crystal; space group; system; method; remark; result
Ca2Ta3NbRu6; I4mm, No. 107; -; r2SCAN meta-GGA; -; volume 17.2 Å³/atom
Pd2In3; P-3m1; Re substituting for Pd, 1 in 12; HSE06 hybrid DFT; doubtful: it includes the strain energy of another functional's geometry; substitution energy 3.17 eV